* Sc$_{6}$IrO$_{12}$ in R-3, boron in an interstitial position: DFT-r2SCAN relaxation volume of one B interstitial 11.1 Å3, Δμ$_{tot}$ of the cell upon incorporation of a single B atom 1.03 μ_B
* Ca4Pd3Cu in Pmm2, interstitial B: DFT-r2SCAN relaxation volume of one B interstitial 17.1 Å3, Δμ$_{tot}$ of the cell upon incorporation of a single B atom 0.00 μ_B